First-principles data

Mg3Hg3Se5Te (C2/m, no. 12); r2SCAN; average of the 6 shortest interatomic distances from the Mg site 2.858 Å
Cd3Mg3S4Se2 (C2/m, no. 12); HSE06; average of the 6 shortest interatomic distances from the Mg site 2.663 Å